| Crystal | Space group | Case | Method | Remark | Result |
|---|---|---|---|---|---|
| wurtzite ZnO | P63mc | Ag substitutional on Zn (Ag(Zn)), charge state -1, free-carrier scattering neglected, defect concentration 1 × 10²⁰ cm⁻³ | HSE06 (partly with r2SCAN force constants) + T-matrix and Boltzmann transport | the same calculation in r2SCAN missed its lab check on dopants that give free carriers; the defect's scattering is probably a little low | mean phonon relaxation rate due to defect scattering at 1.5 THz 260 ns⁻¹; mean phonon relaxation rate due to defect scattering at 2 THz 33 ns⁻¹; mean phonon relaxation rate due to defect scattering at 3 THz 57 ns⁻¹; mean phonon relaxation rate due to defect scattering at 4 THz 59 ns⁻¹ |
| ZnInGaO4 | R3m | Co substitutional on Zn (Co(Zn)), ordered structure, neutral charge state, 3 unpaired electrons, defect concentration 1×10²⁰ cm⁻³ | r2SCAN + T-matrix and Boltzmann transport | this method missed its lab check; leaves out scattering by the defect's spin or reorientation; the real, disordered material conducts heat much less well | mean phonon relaxation rate due to defect scattering at 0.5 THz 0.00041 ns⁻¹; mean phonon relaxation rate due to defect scattering at 1 THz 0.0074 ns⁻¹; mean phonon relaxation rate due to defect scattering at 1.5 THz 0.047 ns⁻¹; mean phonon relaxation rate due to defect scattering at 2 THz 0.17 ns⁻¹; mean phonon relaxation rate due to defect scattering at 3 THz 6.3 ns⁻¹; mean phonon relaxation rate due to defect scattering at 4 THz 4.4 ns⁻¹ |
| c-In2O3 | - | Y substitutional on In (Y(In)), In site with C2 symmetry, charge state +2, free-carrier scattering neglected, defect concentration 1 × 10²⁰ cm⁻³ | r2SCAN + T-matrix and Boltzmann transport | this method missed its lab check on dopants that give free carriers; the defect's scattering is probably a little low | mean phonon relaxation rate due to defect scattering at 0.5 THz 0.10 ns⁻¹; mean phonon relaxation rate due to defect scattering at 1 THz 1.6 ns⁻¹; mean phonon relaxation rate due to defect scattering at 1.5 THz 8.3 ns⁻¹; mean phonon relaxation rate due to defect scattering at 2 THz 29 ns⁻¹; mean phonon relaxation rate due to defect scattering at 3 THz 69 ns⁻¹; mean phonon relaxation rate due to defect scattering at 4 THz 71 ns⁻¹ |
| zinc-blende Ge0.5Si0.5 | - | W substitutional on Ge (W(Ge)), modeled as ordered, q = -2 defects at 1E20/cm³, no phonon scattering by electrons or holes | r2SCAN + T-matrix and Boltzmann transport | this method missed its lab check on dopants that give free carriers; the real, disordered material conducts heat much less well | mean phonon relaxation rate due to defect scattering at 0.5 THz 0.042 ns⁻¹; mean phonon relaxation rate due to defect scattering at 1 THz 0.78 ns⁻¹; mean phonon relaxation rate due to defect scattering at 1.5 THz 5.8 ns⁻¹; mean phonon relaxation rate due to defect scattering at 2 THz 56 ns⁻¹; mean phonon relaxation rate due to defect scattering at 3 THz 120 ns⁻¹; mean phonon relaxation rate due to defect scattering at 4 THz 66 ns⁻¹ |
| zinc-blende ZnTe | - | Sb substitutional on Te (Sb(Te)), charge state -1, free-carrier scattering neglected, defect concentration 1 × 10²⁰ cm⁻³ | HSE06 (partly with r2SCAN force constants) + T-matrix and Boltzmann transport | the same calculation in r2SCAN missed its lab check on dopants that give free carriers; the defect's scattering is probably a little low; the change in the bonds probably reaches beyond the atoms calculated | mean phonon relaxation rate due to defect scattering at 0.5 THz 0.0048 ns⁻¹; mean phonon relaxation rate due to defect scattering at 1 THz 0.26 ns⁻¹; mean phonon relaxation rate due to defect scattering at 1.5 THz 9.2 ns⁻¹; mean phonon relaxation rate due to defect scattering at 2 THz 7.3 ns⁻¹ |
| 3C-SiC | F-43m | Pb on C's site, charge +3, 3 unpaired electrons, no free-carrier scattering, 1e20 defects/cm³ | HSE06 (partly with r2SCAN force constants) + T-matrix and Boltzmann transport | the same calculation in r2SCAN missed its lab check on dopants that give free carriers; the defect's scattering is probably a little low; leaves out scattering by the defect's spin or reorientation; from a small supercell, whose images affect the defect strongly | mean phonon relaxation rate due to defect scattering at 2 THz 34 ns⁻¹; mean phonon relaxation rate due to defect scattering at 3 THz 92 ns⁻¹; mean phonon relaxation rate due to defect scattering at 4 THz 28 ns⁻¹; mean phonon relaxation rate due to defect scattering at 6 THz 46 ns⁻¹; mean phonon relaxation rate due to defect scattering at 8 THz 160 ns⁻¹; mean phonon relaxation rate due to defect scattering at 12 THz 170 ns⁻¹ |